| formula | symmetry | case | method | d(Ga–N) of the most stretched bond at shear strain γ = 38.5% [Å] | d(Ga–N) of the most stretched bond at shear strain γ = 42% [Å] | d(Ga–N) of the most stretched bond at shear strain γ = 45.5% [Å] | d(Ga–N) of the most stretched bond at shear strain γ = 49% [Å] | d(Ga–N) of the most stretched bond at shear strain γ = 52.5% [Å] |
|---|---|---|---|---|---|---|---|---|
| gallium(III) nitride | No. 216 | in shear on (111) along [11-2], other stresses relaxed | DFT (r2SCAN) | 2.012 | 2.026 | 2.038 | 2.052 | 2.064 |